Simulation summary

trigonal BaCaIn2Sn2 (space group P-3m1) by DFT (r2SCAN) => average Bader charge of Ba 1.22 e, average Bader charge of Ca 1.40 e, average Bader charge of In -0.37 e, average Bader charge of Sn -0.93 e
orthorhombic InAlN2 (space group Pna21) by DFT (r2SCAN) => average Bader charge of In 1.55 e, average Bader charge of Al 2.48 e, average Bader charge of N -2.01 e
MgPd9Cu2 (space group P4/mmm) by DFT (r2SCAN) => average Bader charge of Mg 1.62 e, average Bader charge of Pd -0.25 e, average Bader charge of Cu 0.31 e
YGa4 (space group P21/m) by DFT (r2SCAN) => average Bader charge of Y 1.62 e, average Bader charge of Ga -0.40 e
orthorhombic Y5AsS4 (space group Immm) by DFT (r2SCAN) => average Bader charge of Y 1.75 e, average Bader charge of As -1.97 e, average Bader charge of S -1.70 e
orthorhombic CrThO4(IO3)2 (space group P212121) by DFT (r2SCAN) => average Bader charge of Cr 2.20 e, average Bader charge of Th 2.97 e, average Bader charge of I 2.76 e, average Bader charge of O -1.07 e
Rb4KF5 (space group I4/m) by DFT (r2SCAN) => average Bader charge of Rb 0.88 e, average Bader charge of K 0.88 e, average Bader charge of F -0.88 e
monoclinic Na4ICl3 (space group P2/c) by r2SCAN+rVV10 => average Bader charge of Na 0.88 e, average Bader charge of I -0.83 e, average Bader charge of Cl -0.89 e
orthorhombic Na3GaP2 (space group Ibam) by DFT (r2SCAN) => average Bader charge of Na 0.82 e, average Bader charge of Ga 0.76 e, average Bader charge of P -1.61 e
orthorhombic ScHfGe4 (space group Amm2) by DFT (r2SCAN) => average Bader charge of Sc 1.50 e, average Bader charge of Hf 1.52 e, average Bader charge of Ge -0.76 e
orthorhombic Zr3Cu4Si4 (space group Immm) by DFT (r2SCAN) => average Bader charge of Zr 1.62 e, average Bader charge of Cu -0.68 e, average Bader charge of Si -0.54 e
NASICON-type Na3Sc2(PO4)3 (space group Cc) by DFT (r2SCAN) => average Bader charge of Na 0.90 e, average Bader charge of Sc 2.22 e, average Bader charge of P 3.89 e, average Bader charge of O -1.57 e
triclinic C17H8Br2F4O2 (space group P-1) by r2SCAN+rVV10 => average Bader charge of C 0.25 e, average Bader charge of H 0.08 e, average Bader charge of O -1.16 e, average Bader charge of Br 0.07 e, average Bader charge of F -0.67 e
monoclinic Ra3Ca2Si2N6 (space group C2/c) by DFT (r2SCAN) => average Bader charge of Ra 1.42 e, average Bader charge of Ca 1.46 e, average Bader charge of Si 3.07 e, average Bader charge of N -2.22 e
tetragonal CoNi5 (space group P4/mmm) by DFT (r2SCAN) => average Bader charge of Co 0.16 e, average Bader charge of Ni -0.03 e
Zr2Mo3Mn (space group R-3m) by DFT (r2SCAN) => average Bader charge of Zr 1.38 e, average Bader charge of Mo -0.80 e, average Bader charge of Mn -0.35 e